{"compound": "non-crystalline SiO2 with 4.1 surface OH groups per square nanometer", "system": "reaction [C4H12NSi]* + Ru(chd)(CO)3 → [C4H12NSi]Ru(chd)(CO)2* + CO (Ru(chd)(CO)3 = tricarbonyl(1,3-cyclohexadiene)ruthenium) at a full inhibitor layer of bis(dimethylamino)dimethylsilane (bound by SiMe2(NMe2)2 + H* → SiC4H12N* + C2H7N; 2.1 per nm²), surface cell area 1.45 nm², p = 10 Pa", "method": "transition-state theory on ωB97M-V//r2SCAN+rVV10", "remark": "not checked against measurements; an unconfirmed saddle; one patch of a glass that a learned potential made; the separated products may be too high; the slab has a lower form; with estimated vibrations", "log10 of the net turnover frequency in s⁻¹ at 150 °C, neglecting competing reactions": -13.8, "log10 of the net turnover frequency in s⁻¹ at 250 °C, neglecting competing reactions": -11.3, "log10 of the net turnover frequency in s⁻¹ at 350 °C, neglecting competing reactions": -9.5}
{"compound": "a-Si3N4 surface bearing 4.3 NH2 groups and 4.3 NH groups per nm²", "system": "reaction N-H* + Ru(EtCp)(NC4H4) → N-Ru(EtCp)* + pyrrole (Ru(EtCp)(NC4H4) = (ethylcyclopentadienyl)(pyrrolyl)ruthenium) at a full inhibitor layer of acetic acid (bound by AcOH + NH2* → C2H3O2* + NH3; 4.3 per nm²), less one molecule per cell,, surface cell area 1.16 nm², p = 10 Pa", "method": "transition-state theory on r2SCAN+rVV10", "remark": "not checked against measurements; its edge-sharing tetrahedra may be unusually reactive; one patch of a glass that a learned potential made; the slab has a lower form; with estimated vibrations", "log10 of the net turnover frequency in s⁻¹ at 150 °C, neglecting competing reactions": -20.3, "log10 of the net turnover frequency in s⁻¹ at 250 °C, neglecting competing reactions": -15.7, "log10 of the net turnover frequency in s⁻¹ at 350 °C, neglecting competing reactions": -12.6}